We ran an optimally tuned hybrid (PBE-based, with a spin-orbit correction) on Cs3P7 in P41, tetragonal and found that its computed excess of the least direct gap over the band gap, by the optimally tuned hybrid is 0.04 eV.